{"compound": "hexagonal ZnTe", "space_group": "No. 186", "system": "(10-10) face, 3.7 Å film", "method": "HSE06@PBE", "electron affinity [eV]": 2.8, "observed": "ZnTe (cubic, F-43m): electron affinity 3.5 eV"}
{"compound": "NbTaLiNaO6", "space_group": "No. 146", "method": "DFT-LDA", "remark": "doubtful", "mean electron mass [electron masses]": 2.01}
{"compound": "GaIn2As2Sb", "space_group": "No. 156", "system": "neutral point defect v_Sb, 24-atom cell, from the pure elements", "method": "PET-OMat-S (machine-learned potential)", "defect formation energy [eV]": 1.4}
{"compound": "Al4CuRu", "space_group": "No. 97", "system": "neutral point defect H_i, 24-atom cell", "method": "r²SCAN", "remark": "doubtful: the cells may differ in a second way, such as a distortion that only some of them made, so their differences needn't come from the stated change", "largest shift of a host atom [Å]": 0.278}
{"compound": "ZnSe", "system": "(110) slab, about 8 Å thick, with Te for the outermost Se", "method": "r²SCAN", "electron affinity [eV]": 3.1}
{"compound": "ZnMgO2", "space_group": "No. 166", "system": "(10-10) face, 4.4 Å film", "method": "GGA-PBE", "electron affinity [eV]": 3.3}
{"compound": "Al3Ga2As3Sb2", "space_group": "No. 8", "method": "GGA-PBE", "bulk modulus [GPa]": 56}
{"compound": "Ni6GeSi", "space_group": "P4/mmm", "method": "r²SCAN", "remark": "doubtful", "density of states within about 0.4 eV of the Fermi level [states/eV per atom]": 0.515}